formula & space group & system & functional & result \\
\hline
cubic Cr3Ni & Pm-3n & - & DFT (LDA) & density of states within about 0.2 eV of the Fermi level 1.380 states/eV per atom \\
hexagonal Hf3Pt2NiAl3 & P-62m & +0.8% uniaxial strain parallel to [0001] & DFT (PBEsol) & density of states within about 0.2 eV of the Fermi level 0.301 states/eV per atom; energy relative to the unstrained cell 0.421 meV/atom; uniaxial stress, positive in tension 0.830 GPa \\
tetragonal Sc2PdSb3 & P-4m2 & biaxially strained by -0.75% in the (001) plane & DFT (PBEsol) & density of states within about 0.2 eV of the Fermi level 0.623 states/eV per atom; energy relative to the unstrained cell 1.069 meV/atom; mean in-plane stress, positive in tension -1.111 GPa \\
hexagonal Ti2S & P6_3/mmc & in the Hf2S lattice & DFT (PBEsol) & density of states within about 0.2 eV of the Fermi level 0.947 states/eV per atom \\